Computed values

Q: What does HSE06-D3(BJ)//r²SCAN+rVV10 with a ωB97M-V cluster correction give for the etch step (*O)3Si(OSi(CH3)3) + HF(g) + HF(g) → (*O)3SiF + HF(g) + Si(CH3)3(OH)(g) (HF replacing OSi(CH3)3, with a second HF as the proton's relay) on amorphous SiO2 bearing 2.1 trimethylsiloxy groups and 2.1 OH groups per nm² (reacting Si initially has O nearest neighbors at 1.59, 1.61, 1.65 and 1.65 Å and loses its bond to the one at 1.59 Å, 1.45 nm² cell) (remark: r2SCAN+rVV10 missed its lab check on barriers; one patch of a glass that a learned potential made; one site of one small amorphous model)?
A: The forward barrier from the adsorbed state is 1.06 eV, the transition-state energy relative to the separated reactants is 0.15 eV and the overall reaction barrier, taken as the greatest climb from any state to a later one on the energy profile including desorption is 1.15 eV.